First-principles data

According to HSE, SnTi₃O₈ in P2 has an electron Fermi-surface complexity factor calculated with the HSE06 hybrid functional of 1.2, a smallest principal electron effective mass (HSE06) of 0.84 mₑ, a HSE06 electron effective mass along the heaviest direction of 3.17 mₑ, a minimum vertical separation between the two lowest conduction bands near the CBM (HSE06) of 0.40 eV, an assured HSE06 conduction-band complexity factor of 1.2 and an assured conduction-band density of states effective mass at the HSE06 level of 1.61 mₑ.

At the HSE level, AlSb3O6 in Cmc21 shows an electron Fermi-surface complexity factor calculated with the HSE06 hybrid functional of 2.6, a smallest principal electron effective mass (HSE06) of 0.70 mₑ, a HSE06 electron effective mass along the heaviest direction of 3.43 mₑ, a minimum vertical separation between the two lowest conduction bands near the CBM (HSE06) of 0.17 eV, an assured HSE06 conduction-band complexity factor of 1.6 and an assured conduction-band density of states effective mass at the HSE06 level of 1.85 mₑ.

According to HSE, SrSeO₃ (strontium selenite) in P2₁/m has an electron Fermi-surface complexity factor calculated with the HSE06 hybrid functional of 2.1, a smallest principal electron effective mass (HSE06) of 1.13 mₑ, a HSE06 electron effective mass along the heaviest direction of 3.97 mₑ, a minimum vertical separation between the two lowest conduction bands near the CBM (HSE06) of 0.52 eV, an assured HSE06 conduction-band complexity factor of 2.1 and an assured conduction-band density of states effective mass at the HSE06 level of 2.55 mₑ.

According to HSE, dolomite-type CaSnB₂O₆ has an electron Fermi-surface complexity factor calculated with the HSE06 hybrid functional of 1, a smallest principal electron effective mass (HSE06) of 0.58 mₑ, a HSE06 electron effective mass along the heaviest direction of 1.24 mₑ, a minimum vertical separation between the two lowest conduction bands near the CBM (HSE06) of 2.7 eV, an assured HSE06 conduction-band complexity factor of 1 and an assured conduction-band density of states effective mass at the HSE06 level of 0.71 mₑ.

According to HSE, Hf3GeO8 in I-42m has an electron Fermi-surface complexity factor calculated with the HSE06 hybrid functional of 4.1, a smallest principal electron effective mass (HSE06) of 1.26 mₑ, a HSE06 electron effective mass along the heaviest direction of 1.81 mₑ, a minimum vertical separation between the two lowest conduction bands near the CBM (HSE06) of 0.01 eV, an assured HSE06 conduction-band complexity factor of 2 and an assured conduction-band density of states effective mass at the HSE06 level of 2.10 mₑ.

According to HSE, Pb₆GeO₈ in F-43m has an electron Fermi-surface complexity factor calculated with the HSE06 hybrid functional of 3.8, a smallest principal electron effective mass (HSE06) of 0.55 mₑ, a HSE06 electron effective mass along the heaviest direction of 0.55 mₑ, a minimum vertical separation between the two lowest conduction bands near the CBM (HSE06) of 0.80 eV, an assured HSE06 conduction-band complexity factor of 3.8 and an assured conduction-band density of states effective mass at the HSE06 level of 1.33 mₑ.

According to HSE, PbSb2O6-type strontium metaantimonate has an electron Fermi-surface complexity factor calculated with the HSE06 hybrid functional of 1, a smallest principal electron effective mass (HSE06) of 0.37 mₑ, a HSE06 electron effective mass along the heaviest direction of 0.56 mₑ, an assured HSE06 conduction-band complexity factor of 1, an assured conduction-band density of states effective mass at the HSE06 level of 0.42 mₑ and a min[E_CB2(k) − E_CB1(k)] for k near the CBM (HSE06, up to 5 eV) of 3.06 eV.

At the HSE level, Ca₂SnO₄ (dicalcium stannate) in Pbam shows an electron Fermi-surface complexity factor calculated with the HSE06 hybrid functional of 1, a smallest principal electron effective mass (HSE06) of 0.32 mₑ, a HSE06 electron effective mass along the heaviest direction of 0.46 mₑ, a minimum vertical separation between the two lowest conduction bands near the CBM (HSE06) of 1.42 eV, an assured HSE06 conduction-band complexity factor of 1 and an assured conduction-band density of states effective mass at the HSE06 level of 0.39 mₑ.

At the HSE level, MgSn(BO3)2 in R-3 shows an electron Fermi-surface complexity factor calculated with the HSE06 hybrid functional of 1.1, a smallest principal electron effective mass (HSE06) of 0.57 mₑ, a HSE06 electron effective mass along the heaviest direction of 1.34 mₑ, a minimum vertical separation between the two lowest conduction bands near the CBM (HSE06) of 2.68 eV, an assured HSE06 conduction-band complexity factor of 1.1 and an assured conduction-band density of states effective mass at the HSE06 level of 0.73 mₑ.

According to HSE, Ga(IO₃)₃ (gallium(III) iodate) in P6₃ has an electron Fermi-surface complexity factor calculated with the HSE06 hybrid functional of 1.1, a smallest principal electron effective mass (HSE06) of 1.02 mₑ, a HSE06 electron effective mass along the heaviest direction of 1.56 mₑ, a minimum vertical separation between the two lowest conduction bands near the CBM (HSE06) of 0.13 eV, an assured HSE06 conduction-band complexity factor of 0.9 and an assured conduction-band density of states effective mass at the HSE06 level of 1.06 mₑ.

According to HSE, Be₂GeSiN₄ in Pmn2₁ has an electron Fermi-surface complexity factor calculated with the HSE06 hybrid functional of 1.1, a smallest principal electron effective mass (HSE06) of 0.28 mₑ, a HSE06 electron effective mass along the heaviest direction of 0.60 mₑ, a minimum vertical separation between the two lowest conduction bands near the CBM (HSE06) of 0.63 eV, an assured HSE06 conduction-band complexity factor of 1 and an assured conduction-band density of states effective mass at the HSE06 level of 0.41 mₑ.

According to HSE, ordered Sc₀.₂₅Ga₀.₇₅N in Cm has an electron Fermi-surface complexity factor calculated with the HSE06 hybrid functional of 1, a smallest principal electron effective mass (HSE06) of 0.22 mₑ, a HSE06 electron effective mass along the heaviest direction of 0.27 mₑ, a minimum vertical separation between the two lowest conduction bands near the CBM (HSE06) of 1.74 eV, an assured HSE06 conduction-band complexity factor of 1 and an assured conduction-band density of states effective mass at the HSE06 level of 0.23 mₑ.

According to HSE, AlAcO₃ in Pm-3m has an electron Fermi-surface complexity factor calculated with the HSE06 hybrid functional of 2, a smallest principal electron effective mass (HSE06) of 0.43 mₑ, a HSE06 electron effective mass along the heaviest direction of 0.43 mₑ, a minimum vertical separation between the two lowest conduction bands near the CBM (HSE06) of 0.00 eV, an assured HSE06 conduction-band complexity factor of 2 and an assured conduction-band density of states effective mass at the HSE06 level of 0.67 mₑ.

At the HSE level, scheelite-type zirconium orthogermanate shows an electron Fermi-surface complexity factor calculated with the HSE06 hybrid functional of 5.7, a smallest principal electron effective mass (HSE06) of 0.82 mₑ, a HSE06 electron effective mass along the heaviest direction of 3.45 mₑ, a minimum vertical separation between the two lowest conduction bands near the CBM (HSE06) of 0.42 eV, an assured HSE06 conduction-band complexity factor of 5.7 and an assured conduction-band density of states effective mass at the HSE06 level of 3.51 mₑ.

According to HSE, WY₃O₇ in C222₁ (remark: without spin-orbit coupling) has an electron Fermi-surface complexity factor calculated with the HSE06 hybrid functional of 0.5, a smallest principal electron effective mass (HSE06) of 0.65 mₑ, a HSE06 electron effective mass along the heaviest direction of 1.69 mₑ, a minimum vertical separation between the two lowest conduction bands near the CBM (HSE06) of 0.54 eV, an assured HSE06 conduction-band complexity factor of 0.5 and an assured conduction-band density of states effective mass at the HSE06 level of 0.65 mₑ.

At the HSE level, CaPt3O6 in Cmmm shows an electron Fermi-surface complexity factor calculated with the HSE06 hybrid functional of 1.1, a smallest principal electron effective mass (HSE06) of 1.99 mₑ, a HSE06 electron effective mass along the heaviest direction of 3.78 mₑ, a minimum vertical separation between the two lowest conduction bands near the CBM (HSE06) of 0.22 eV, an assured HSE06 conduction-band complexity factor of 1.1 and an assured conduction-band density of states effective mass at the HSE06 level of 2.49 mₑ.